We ran PBEsol on AlIrPt2Co2 (P4mm, #99) and found that its density of states within about 0.2 eV of the Fermi energy is 1.090 states/eV per atom, its spin polarization near E_F is -41.50 %, its Voigt–Reuss–Hill shear modulus is 103.6 GPa, its Young's modulus E in the Hill approximation is 271.9 GPa, its elastic modulus C11 is 422.1 GPa and its elastic modulus C12 is 113.7 GPa.
We ran PBEsol+DMFT on A15 Mo3Pt (Pm-3n) and found that its largest long-lived d-shell local moment in the paramagnetic state is 0.140 μ_B, its instantaneous d-shell moment (maximum over sites) is 1.774 μ_B and its effective mass enhancement is 1.116.
We ran r²SCAN+D3(BJ) on AlGaTeS (P3m1, #156) (-2.4% biaxial strain in the (0001) plane, other dimensions held) and found that its strain energy is 12.53 meV/atom and its average in-plane stress (σ_xx + σ_yy)/2 (tensile > 0) is -3.312 GPa.
When SbSeO (I4/mmm, #139) is calculated with HSE06, the calculated E_g is 0.50 eV.